Simulation summary

GGA-PBEsol gives AlGaY2P4 (Cm, no. 8) a d_avg (P site to first-shell neighbours) of 2.529 angstrom.
GGA-PBE predicts that KNaP2O6 (R3) (remark: doubtful: the result may have an error that comes from the set-up or the analysis) has a d_avg (P site to first-shell neighbours) of 1.736 angstrom.
r²SCAN+rVV10 predicts that GaInPSb (Cm, no. 8) has a d_avg (P site to first-shell neighbours) of 2.506 angstrom.
GGA-PBEsol predicts that AlBP2 (Cm) has a d_avg (P site to first-shell neighbours) of 2.063 angstrom.
r²SCAN predicts that GaAl2B3P6 (P3m1) (remark: doubtful: the result may have an error that comes from the set-up or the analysis) has a d_avg (P site to first-shell neighbours) of 2.160 angstrom.